Calculated properties

* Ho4BS3 (R-3m): LDA (remark: 4f moments left out; the magnetic order is undecided) largest atomic moment 0.11 μB, magnetisation 0.02 T, size of the spin polarisation at Fermi level 8 %, lead of parallel spins over the best other order 1 meV per magnetic atom
* ScSbTe3 (Pnma): r2SCAN+D4 density 5.57 g/cm³, energy above competing phases 19 meV/atom
* La5Zn2O2 (Ima2): r2SCAN+rVV10 net moment 0.0 μB/atom
* CaAlGeH (P4/nmm): Meep, on r2SCAN with the gap of HSE06 wire-grid extinction ratio at 193 nm 10.1 dB, wire-grid transmittance at 193 nm 27 %
* TlRhTe2 (R-3m): r2SCAN+rVV10 shear modulus 23 GPa, Young's modulus 59 GPa
* K2Sb4O11 (C2/m), gap: own, wavelength: 589, thickness: 500: r2SCAN with independent particles and r2SCANh's gap, at long wavelengths long-wave refractive index by independent particles 1.74, long-wave birefringence by independent particles 0.033
* Ga5As3Te3 (Cm): r2SCAN+rVV10 energy of formation -0.4 eV/atom
* Mn13Ge2 (P-1): r²SCAN density 6.43 g/cm³, energy above competing phases 51 meV/atom, cohesive energy 3.35 eV/atom, states at Fermi level 0.52 per eV per atom
* Sc4Pd2In5 (Pbam), (010) slab: r²SCAN surface energy 1.1 J/m2
* TlAsO4 (I41/a), (001) slab: r2SCAN+rVV10 ionization energy 8.3 eV
* full-Heusler Fe2TiSi: r2SCAN, Reuss's bound at 300 K Reuss bulk modulus at 300 K by r2SCAN 243.9 GPa
* Bi5Ru2O12 (C2/m): r2SCAN with the gap of HSE06, with independent particles film's extinction coefficient k at 365 nm 0.67, film's refractive index n at 365 nm 2.50